DFT results

a single Co adatom on Cu(100) with In in a quarter of its top layer was studied in r2SCAN+rVV10 (remark: the adatom is metastable, as it's lower once it enters or rearranges the surface; the added element's arrangement is assumed), where its ΔE for adatom–surface atom exchange equals -0.210 eV.

Within r2SCAN+rVV10, a single Mo adatom on a pseudomorphic Pd overlayer two atomic layers thick on Mo(110) (remark: a lower site may have been missed; the adatom is metastable, as it's lower once it enters or rearranges the surface; the adatom is partly embedded, or the surface buckles under it; the added element's arrangement is assumed) is found to have a ΔE for adatom–surface atom exchange of -0.694 eV.

a single adatom of Ru on W(110) with one quarter of its top-layer sites taken by Ge was studied in r2SCAN+rVV10 (remark: the added element's arrangement is assumed), where its ΔE for adatom–surface atom exchange equals -1.192 eV.

a single Ru adatom on the Ir(100) surface was studied in r2SCAN+rVV10, where its ΔE for adatom–surface atom exchange equals 0.353 eV.

Within RPBE, a single adatom of Mo on Co(0001) with one quarter of its top-layer sites taken by Bi (remark: the adatom is metastable, as it's lower once it enters or rearranges the surface; the added element's arrangement is assumed) is found to have a ΔE for adatom–surface atom exchange of -2.140 eV.

a single adatom of Cu on Ta(110) with one quarter of its top-layer sites taken by Sn was studied in r2SCAN+rVV10 (remark: the added element's arrangement is assumed), where its ΔE for adatom–surface atom exchange equals 0.110 eV.

one Mo atom adsorbed on two Cu monolayers grown pseudomorphically on Rh(111) was studied in DFT (PBEsol) (remark: the adatom is metastable, as it's lower once it enters or rearranges the surface; functionals disagree on its spin; the added element's arrangement is assumed), where its ΔE for adatom–surface atom exchange equals -1.456 eV.

Within DFT (PBEsol), a single Cu adatom on 1 ML pseudomorphic Ni/Ru(0001) (remark: the added element's arrangement is assumed) is found to have a ΔE for adatom–surface atom exchange of 0.386 eV.